Calculated properties

free-standing 2H-WS2 monolayer with an adsorbed Mn atom by r2SCAN+rVV10 → stable charge state at midgap Fermi level 1 e